[revPBE] zirconium ruthenium platinum silicide Zr4RuPt3Si4 (space group Pm) (remark: doubtful: it includes the strain energy of another functional's geometry): formation energy = -1.10 eV/atom